| Crystal | Space group | System | Theory | Remark | Result |
|---|---|---|---|---|---|
| the reaction Si3H8* → SiH3SiHSiH3* + H* on Si-terminated NiSi2(111) precovered with 7.8 CO per nm² | - | 1.15 nm² cell | harmonic transition-state theory on rev-vdW-DF2 | this method missed its lab check on clean surfaces' barriers; the surface itself rearranges; the layer rearranges into a lower form than its reference; an adsorbed state may be short-lived; the layer has a lower arrangement that the search missed; counts from the reactant's rearranged layer; the top may be too high, as its layer is in a higher form than the reactant's; the layer is metastable | log10 of the forward rate constant in s⁻¹ at 200 °C 6.1; log10 of the forward rate constant in s⁻¹ at 300 °C 7.1; log10 of the forward rate constant in s⁻¹ at 400 °C 7.8 |
| clean Mo(110) | - | C atom (bonded to H, 2 C and Ru; one of 4 alike) of intact adsorbed (2,4-dimethylpentadienyl)(ethylcyclopentadienyl)ruthenium, 0.89 nm⁻² coverage | RPBE ΔSCF on r2SCAN+rVV10 geometries | not checked against measurements; partly dissociated, with a bond stretched by over 18%; a charge-transfer final state, so the main line may lie higher | core-level C 1s binding-energy shift (relative to C bonded to H, 2 C and Ru in gaseous Ru(EtCp)(dmpd), a mean over 4 such atoms, after adding the adsorbate-free surface's work function) -0.72 eV |
| In-Ga-Zn oxide (amorphous, 5:1:3 metal atomic ratio) | - | O atom (bonded to 3 Zn; to 1 In and 3 Zn without the defect; 2.00 Å from the defect) at interstitial H (charge -1; as a hydroxyl; nearest metals Zn at 2.4 Å, Zn at 2.5 Å, In at 2.7 Å, In at 3.0 Å and Zn at 3.1 Å) | r²SCAN | such values missed their lab check; a learned potential made the glass; it may ionize in a larger cell; metals trap two of the electrons, and in HSE06 such forms are almost never as stable as charge +1 | ¹⁷O C_Q 3.89 MHz; EFG asymmetry parameter η 0.79 |
| subsurface S_i in Rh(110) | - | S in its lowest-energy position at depths up to 2.15 Å, 1.6 atoms nm⁻² | BEEF-vdW on rescaled rev-vdW-DF2 geometries | the same calculation in rev-vdW-DF2 missed its lab check on pure metals; a host atom moved far off its site | S absorption energy relative to H₂S(g) − H₂(g) (negative if exothermic) 0.94 eV; energy relative to the adsorbed state S* 3.04 eV |
| Pd-atom interstitial in amorphous SiCN:H film material with hydrogen concentration of 39 at.% | - | E_F = E_g/2 above the VBM | DD-PBE0 on r2SCAN geometries | not checked against measurements; the glass is a bond-switching model | energetically favored charge state 0.00 e |
| the reaction RuCp2* → Ru(Cp)* + (Cp)* on Al-terminated RuAl(100) precovered with 14.9 Al per nm² | - | 1.61 nm² cell | r2SCAN+rVV10//rev-vdW-DF2 | the same calculation in rev-vdW-DF2 missed its lab check on clean surfaces' barriers; the layer is metastable; DFT didn't follow the whole path | activation energy from the adsorbed reactant 0.10 eV; E_TS relative to the gas-phase reactant -0.66 eV |
| OH-terminated m-ZrO₂(1̄11) (4.5 bridging OH nm⁻²) | - | O atom (bonded to C; accepting an H bond from O) of intact adsorbed CoCp(CO)2, 0.75 nm⁻² coverage | r2SCAN on r2SCAN+rVV10 geometries | - | O Bader charge (ground state) -1.18 e; Bader atomic charge q(O) in the core-hole final state, hole charge counted -0.71 e; Bader electron gain ΔN of the adsorbate in response to core ionization (overestimates the transferred charge) 0.10 |
| HfC (hafnium carbide) | Fm3̄m, no. 225 | vacancy-assisted Ti migration, Hf-site substitutional–vacancy pair, vacancy also on the Hf site | PBEsol on r2SCAN geometries | not checked against measurements | solute–vacancy binding energy (positive = attractive) 0.60 eV |
| Ta₃N₅ glass | - | one Ar atom | transition-state theory on r2SCAN+rVV10 | not checked against measurements; a learned potential made the glass; uncertain by an order of magnitude or more; a real film may be far more permeable; in some cells a lower path may be missing, or what the saddle joins is unconfirmed, or the barrier is only a lower bound for its path | median log10 gas permeability over 5 cells (mol·m⁻¹·s⁻¹·Pa⁻¹, dilute limit, 25 °C) -111.3; median log10 gas permeability over 5 cells (mol·m⁻¹·s⁻¹·Pa⁻¹, dilute limit, 200 °C) -75.5; median log10 gas permeability over 5 cells (mol·m⁻¹·s⁻¹·Pa⁻¹, dilute limit, 400 °C) -57.3 |
| the reactant complex of the gas-phase oxidative addition MoI4 + N2H4 → Mo(NH2)2I4 | - | triplet | PW6B95-D3(BJ)//ωB97X-D3(BJ) | not checked against measurements | ΔH_298 with respect to the isolated reactants -98.5 kJ mol⁻¹ |
| rocksalt magnesium oxide | - | B–Ga complex (BMg–GaMg), charge 0, Cs symmetry, local vibrational mode: the 3rd highest of 3, mainly a stretch of Ga-B | HSE06 at r2SCAN's lattice | its lab check passed, but had no case like this; may lie within the host's longitudinal optical band | vibrational frequency in the harmonic approximation 722 cm-1 |
| BN | F-43m | C on N's site next to Mg on B's site, in its lowest form at each charge | DD-r2SCAN | not checked against measurements | minimum principal component of the elastic dipole tensor, charge state -1, Fermi level at the valence band maximum (positive for expansion) 24.7 eV; second-largest principal value of the elastic dipole tensor P_ij at q = -1 with the Fermi level at the valence band edge (positive sign for expansion) 32.5 eV; P_1 in the -1 charge state for E_F = E_v (elastic dipole principal values ordered P_1 ≥ P_2 ≥ P_3, positive for dilatation of the crystal) 32.5 eV |
| 4H-SiC | P63mc | vanadium (V, which isn't a vacancy) on Si's site next to interstitial C, 4H polytype, charge +1, C3v symmetry, local vibrational mode: the only one, mainly a stretch of C-C | HSE06 at r2SCAN's lattice | the ground state's spin is unsure | vibrational frequency in the harmonic approximation 1627 cm-1 |
| regular aluminum–tin bond near the interface of amorphous Al₂O₃ on SnO(001) | - | 0.7 Å into the SnO from interface 1, total charge 0, reaction: Al-Sn + NH3 → Al-NH2 + H-Sn | HSE06+D3(BJ) | one path at one site in one model; may include a change elsewhere in the stack; not checked against measurements | activation barrier in the forward direction 2.73 eV; reverse energy barrier 1.61 eV; energy difference between final and initial states, E_f − E_i 1.12 eV |
| Ni interstitial in amorphous SiBCN with an H content of 8% | - | charge q = +1, E_F − E_VBM = E_g/2, mean of the per-cell minimum-energy sites | PBEsol on r2SCAN geometries | not checked against measurements; the glass is a bond-switching model; the guest binds to a flaw of the glass in some cells; charge or spin leaves the guest in some cells; the glass settled further in some cells; this method may prefer other sites | incorporation energy with respect to bulk Ni 0.70 eV; solution energy relative to an isolated Ni atom -4.76 eV |
| β-Si₃N₄ (0001) with surface densities of 6.0 nm⁻² for NH₂ and 6.0 nm⁻² for NH | - | surface N atom (bonded to H and Si, and to Sb of the adsorbate; accepting an H bond from N, donating an H bond to N; level with the adsorbate-free surface's top heavy atom) beside the adsorbed product of the step N-H* + SbCl3 → N-SbCl2* + HCl, 0.67 nm⁻² coverage | HSE06 ΔSCF on r2SCAN+rVV10 geometries | its lab check passed, but had no case like this; the product may have lower forms; less sure, as electrons probably drifted into a level that the hole pulls down | N 1s binding energy (referenced to the vacuum level of the adsorbate-free surface, calibrated to one measured line) 401.58 eV; N 1s binding energy shift relative to the substrate peak 1.14 eV |
| substitutional N on the O site near the interface of SiO₂ on the polar faces of GaN | - | Ga-face (0001) GaN/a-SiO₂ interface 1, site 1.3 Å into the SiO₂, bonded to 1 Ga + 1 Si | r²SCAN | one site in one model; includes a wider rearrangement of the stack; not converged with the cell's size; the same calculation in HSE06 missed its lab check | effective correlation energy U_eff at charge state +2 -0.76 eV |
| one Ti atom on free-standing monolayer 1H-MoTe2 with one Te vacancy in the upper face | - | at the transition state for passing through | r2SCAN+rVV10 | - | height above the mid-plane of the sheet -3.21 angstrom; Bader charge of Ti 1.04 e; local magnetic moment on the Ti atom from Hirshfeld partitioning 2.04 μB; net spin moment 0.0 μB; shortest Ti–Te distance d_min 2.68 angstrom; shortest Ti–Mo distance d_min 3.07 angstrom |
| Al7BN8 | Cm | interstitial Cr, an ordered alloy | r²SCAN | a lower state may be missing | local magnetic moment on the Cr atom in charge state +3, within its PAW sphere 2.48 μB; local magnetic moment on the Cr atom in charge state +1, within its PAW sphere 2.47 μB; local magnetic moment on the Cr atom in charge state 0, within its PAW sphere 1.84 μB; local magnetic moment on the Cr atom in charge state -1, within its PAW sphere 1.41 μB; local magnetic moment on the Cr atom in charge state -2, within its PAW sphere 2.20 μB; local magnetic moment on the Cr atom in charge state -3, within its PAW sphere 2.64 μB |
| fluorinated m-ZrO₂(1̄11) with 18.0 F/nm² | - | reaction Zr(OCH3)* + F* + Si(CH3)3(OCH3)(g) → Zr(OCH3)2* + SiF(CH3)3(g) at a top Zr atom (originally bonded to 6 F; already out on the surface, 6.4 Å from its lattice site), 1.33 nm² supercell with the surface rebuilt | HSE06-D3(BJ)//r2SCAN+rVV10 | not checked against measurements; includes a rearrangement of the surface; the surface has many rebuilt forms, and lower ones may exist; the surface is metastable, as it has a lower form | energy of reaction for ligand uptake -0.56 eV |
| [Sn(C₂H₃N₃)(H₂O)₃]²⁺ + C₂H₃N₃ = [Sn(C₂H₃N₃)₂(H₂O)₃]²⁺ (aqueous) | - | ligand, in any protonation state: 1,2,4-triazole | r2SCAN-D4/SMD//B3LYP-D4 with 12 explicit outer waters | the same calculation in ωB97M-V/SMD missed its lab check; the method's mean absolute error on like measurements is 2.9 log units | binding constant expressed as log10 K at 25 °C -1.1 |
| anatase titanium dioxide | I4₁/amd, no. 141 | Cr on the Ti site (CrTi), charge 0, spin 1, about C2v symmetry, nucleus: Ti with 6 O at 1.94 to 1.98 Å, 3.75 Å from the atom with the most spin, mean of 2 alike | PBEsol on HSE06 geometries | not checked against measurements | C_Q(⁴⁷Ti) 9.46 MHz |
| W on Ga's site near the interface of amorphous HfO2 on amorphous InGa3Zn2O8 | - | 0.9 Å into the amorphous InGa3Zn2O8 from interface 2, at a site bonded to 4 O | HSE | one site in one model; one charge is only metastable; a charge may be bound only by the small cell; includes rebonding | Franck–Condon (vertical) transition level from charge -1 to 0, above E_v of a-InGa₃Zn₂O₈ 2.86 eV; lattice relaxation energy following the vertical -1 → 0 transition 1.34 eV; total mass-weighted displacement, 0/-1 5.5 amu^½ Å |
| dissociation of adsorbed CHNH into adsorbed CH and NH on the (101) surface of θ-CuAl₂, Al/Cu-terminated | - | - | RPBE//rev-vdW-DF2 | - | activation energy from the adsorbed reactant 1.59 eV |
| amorphous In-Ga-O with In:Ga = 2:1 | - | O atom (bonded to 3 In and 1 Ga; 3.42 Å from the defect) at an O vacancy holding one H (charge +1; as H on metal; the missing O was bonded to 4 In; nearest metals In at 2.1 Å, In at 2.1 Å, In at 2.4 Å, In at 2.5 Å and Ga at 3.4 Å) | LAK on r2SCAN geometries | such values missed their lab check; a learned potential made the glass | ¹⁷O C_Q 3.16 MHz |
| a regular Si-O bond near the interface of amorphous HfO2 on amorphous SiO2 | - | 1.3 Å into the amorphous SiO2 from interface 1, total charge 0, reaction: among the atoms of Si-O + HCl, a step that breaks Cl-H and forms O-H and Si-Cl | r²SCAN | one path at one site in one model; a more direct path may be much lower; more than one step, with one saddle converged; not checked against measurements | activation barrier in the forward direction 2.72 eV |
| Ge vacancy near the SiO₂/Si₀.₇₅Ge₀.₂₅(110) interface (Si₀.₇₅Ge₀.₂₅ strained to Si) | - | 2.8 Å into the Si0.75Ge0.25 from interface 1, at a site bonded to 4 Si, Fermi level at the VBM of Si0.75Ge0.25, against Ge | HISS | one site in one model; includes a wider rearrangement of the stack; not converged with the cell's size; not checked against measurements | formation energy (q = 0) 4.36 eV |
| alpha-gallium nitride | - | P–vacancy complex (PN–VN), charge +1, C1 symmetry, local vibrational mode: the highest of 3, in a phonon gap | RPBE at r2SCAN's lattice | its lab check passed, but had no case like this | vibrational frequency in the harmonic approximation 469 cm-1 |
| SiHI₂ on the Si-terminated IrSi(011) surface (axes b < a < c) with a precoverage of 7.6 Si per nm² | - | cell cross-section 1.57 nm^2 | RPBE//rev-vdW-DF2 | the same calculation in rev-vdW-DF2 missed its lab check on clean surfaces | formation energy relative to HI(g), SiH₄(g) and H₂(g) -2.21 eV |
| alpha-alumina | - | C–Cu complex (C_O–Cuᵢ), charge +1, spin 1, about C1 symmetry, nucleus: Al with 5 O at 1.84 to 2.10 Å and 1 C at 1.97 Å, 1.97 Å from the atom with the most spin | HSE | - | ²⁷Al C_Q -9.81 MHz; EFG asymmetry parameter η 0.28; net unpaired spin inside the atomic Voronoi polyhedron 0.033 electrons; spin-up minus spin-down s occupation in the atom's PAW sphere 0.004 electrons; atomic p spin population ρ_p (PAW sphere) 0.009 electrons; d contribution to the site's PAW-sphere spin magnetisation 0.008 electrons |
| Sn_Ga + F near the interface of amorphous HfO₂ on amorphous InGaZnO₄ | - | at a depth of 1.1 Å in amorphous InGaZnO₄ from interface 1 | TASK | one site in one model; a metastable level in HSE06; the glass itself may hold the carrier; the passivant doesn't stay bonded at the defect; includes a wider rearrangement of the stack; involves a charge at which the stack's own anions bond to each other; the same calculation in HSE06 missed its lab check | Fermi level above the amorphous InGaZnO₄ VBM at which charge states +2 and +1 have equal formation energy 0.62 eV |
| W(110), with half a layer of O in threefold hollows (2×1) | - | N atom (in C6H18N3Ti; bonded to 2 C and Ti; one of 2 alike) of the adsorbed product of the step Ti(NMe2)4 → Ti(NMe2)3* + NMe2*, coverage 0.88 per nm² | PBEsol ΔSCF on r2SCAN+rVV10 geometries | not checked against measurements; the product may have lower forms | N 1s binding energy shift with respect to N bound to 2 C and one Ti in gas-phase TDMAT (work function of the adsorbate-free surface added) 0.17 eV |